Calculated properties

At the HSE06 level, LaP₅Y₄(1 0 0) surface [Immm] (8.0 Å film) shows a conduction band minimum below the vacuum level of 3.53 eV.

At the r2SCAN+D3(BJ) level, a two-dimensional (2D) nanosheet of S₃Se₃TaW₂ [Cm] (1 layer) shows a mean nearest-neighbor separation of 2.455 Å, a thickness between the outermost atoms of 3.225 Å, a cell length a of 3.300 Å and a lattice constant b of 17.16 Å.

According to r2SCAN+rVV10, Ge₂K₂O₇Pb₂ [P3̄] has a formation enthalpy of -1.80 eV atom⁻¹.

At the r2SCAN+D3(BJ)-ATM level, Al2V2O7 [C2/c] shows a hole effective mass mh* harmonically averaged over directions of 2.409 m₀ and a largest local magnetic moment (spin contribution) of 0.830 Bohr magnetons.

According to r2SCAN, the (110) surface of Ti3FeRh2 [P4/mmm] (8.2 Å film) has a mean nearest-neighbor separation of 2.520 Å, a vertical distance between the film's topmost and bottommost nuclei of 6.593 Å and a minimum nearest-neighbour distance of 2.353 Å.

According to r2SCAN+SOC, the (100) surface of MgRh2Zn2 [P4/mbm] (10.3 Å film) has a calculated band gap of 0.00 eV.

At the r2SCAN level, a neutral missing sulfur atom (v_S) (next to 2 Cd and 2 Zn) in CdSTe₃Zn₃ [Pm] (32-atom cell) shows a mean radial shift ⟨Δr⟩ of the defect's first neighbours (negative if inward) of -0.258 Å and a maximum atomic displacement in the host lattice of 0.584 Å.

According to r2SCAN, IrZn₈(1 0 0) surface [I4/mmm] (16.3 Å film) has a surface energy σ of 1.01 J/m².

According to HSEsol, AlCu₂LaMg(1 0 0) surface [I4̄m2] (4.1 Å film) (remark: doubtful) has a density of states within about 0.2 eV of the Fermi energy of 0.740 states/eV per atom.

According to HSE06, CdCl₆CsSc(112̄0) surface [P312] (13.3 Å film) has a calculated band gap of 4.92 eV.

At the HSE06 level, a neutral missing tin atom (v_Sn) in Mg₂N₄SiSn [P222₁] (32-atom cell) shows a calculated HOMO-LUMO energy gap ΔEHL of 1.573 eV and a largest local magnetic moment (spin contribution) of 0.749 Bohr magnetons.

According to HSE06, AgGe₂Hf [P4/nmm] has a density of states within about 0.2 eV of the Fermi energy of 0.339 states/eV per atom.

At the BEEF-vdW level, a two-dimensional (2D) nanosheet of ReS₄Zr [C2/m] (2 layers) shows an electron work function of 6.02 eV.

According to HSE12s, Co₃Hf₂Zr(1 1 0) surface [P4/mmm] (4.4 Å film) (remark: doubtful: it includes the strain energy of another functional's geometry) has a surface energy σ of 2.32 J/m².

According to PBEsol, Sb substituting for Au in Pd2AuSe3 [P-3m1] (1 in 6) has an energy of substitution of -1.08 eV.

At the HSE06 level, InAlSe2 [P-1] shows a calculated band gap of 0.91 eV.